DFT results

Crystal, Space group, System, Functional, Remark, Result
otherwise hydrogen-covered silicon (110) face, -, "band of the antisymmetric stretch of H bonded to two Si (one mode per cell) at the reacting site after the step SiH3* → SiH* + H2(g) (at two bonded surface atoms (Ge-SiH3 and Ge-H)), slab model with a cell area of 1.3 nm²", DFT (PBEsol), "not checked against measurements; the product may have lower forms; rough, from few k-points", "infrared intensity (per cell, summed over both in-plane directions) 2400 km/mol"
amorphous InGaZnO4 (a-InGaZnO4), -, "O atom (of a hydroxyl; neighbours Zn at 1.99 Å (which has 4 O), In at 2.18 Å (6 O), Zn at 2.31 Å (5 O); H at 0.978 Å; 0.98 Å from the defect) at interstitial H (charge +1; as a hydroxyl; nearest metals Zn at 2.3 Å, In at 2.5 Å, Zn at 2.6 Å, Ga at 2.6 Å and Zn at 2.8 Å)", r2SCAN with half a core hole, such values missed their lab check; a learned potential made the glass, shift of the onset of the O K-edge absorption (relative to the same atom without the defect) 1.68 eV; shift of the centroid of the O K-edge absorption (relative to the same atom without the defect) 1.22 eV
gaseous tBuCl⁺, -, "doublet, cation of: tert-butyl chloride", ωB97X-D3(BJ), the ion is at best metastable, shortest C-H bond length 1.096 Å; longest C-H bond length 1.104 Å; shortest C-C bond length 1.515 Å; longest C-C bond length 1.675 Å; C-Cl bond length 1.736 Å
α-cristobalite SiO2(101) terminated by 4.9 non-geminal single silanol groups per nm², -, "reaction O-SiH(NMe2)2* + H2O2 → O-Si(NMe2)2(OH)* + H2O (oxidant's insertion; following O-H* + SiH(NMe2)3 → O-SiH(NMe2)2* + HNMe2; the grafted Si is bonded to one O of the surface), 1.63 nm² simulation cell", RPBE//r2SCAN+rVV10, not checked against measurements, "adsorption energy before reaction (negative if bound) -0.16 eV; reaction energy (from the separated reactants to the separated products) -4.28 eV; reaction energy (from the separated reactants to the separated products, at the best site found) -4.42 eV; reaction energy (from the separated reactants to the adsorbed products, before desorption) -4.60 eV; desorption energy of the gaseous product 0.32 eV"
rutile SnO2, #136, Gd-for-Sn substitution, hybrid DFT (HSE06), a lower state may be missing; the host's gap may be too narrow; not checked against measurements; 4f levels left out, transition level above valence band (0/-1) 0.53 eV; transition level below conduction band (0/-1) 2.34 eV
OH-terminated amorphous HfO2 (6.7 OH nm⁻²), -, "reaction HfCl4 → HfCl3* + Cl* at a full inhibitor layer of 3-hexyne (bound by hexyne + H* → C6H11*; 2.5 per nm²), 1.19 nm² periodic slab model", rev-vdW-DF2//r2SCAN+rVV10, not checked against measurements; includes a rearrangement of the surface; one patch of a glass that a learned potential made, reaction energy (from the separated reactants to the adsorbed products) -0.87 eV
Ti2N, P42/mnm, "Ti migration by the vacancy mechanism, self-diffusion, rich limits set by the pure elements or spontaneous vacancies, ignoring other compounds", PBEsol on r2SCAN geometries, the same calculation in r2SCAN missed its lab check; diffusion in real samples may be far faster, activation energy of diffusion with equilibrium vacancies (Ti-rich) 6.46 eV; activation energy of diffusion with equilibrium vacancies (N-rich) 4.25 eV
bare Cu(111), -, "Sb atom (bonded to 3 Cl, and to Cu of the surface) of intact adsorbed SbCl3, coverage 1.14 per nm²", RPBE ΔSCF on r2SCAN+rVV10 geometries, "its lab check passed, but had no case like this; its calibration, in a metal, may not carry over; at best metastable, as a reacted form is lower", "core-level Sb 3d5/2 binding energy (from the Fermi level, calibrated to one measured line) 529.56 eV"